Simulation summary

When Ru(CH2CHCHCH2)(PhEt) adsorbed on Ru(0001) precovered with 7.5 NH per nm² (1.59 nm² cell, PhEt: ethylbenzene) is calculated with rev-vdW-DF2, the shortest bond from adsorbate Ru to surface Ru is 2.52 Å, the shortest bond from adsorbate C to surface Ru is 2.18 Å, the longest Ru-C bond length within the adsorbate is 2.21 Å and the longest C-C bond length within the adsorbate is 1.54 Å.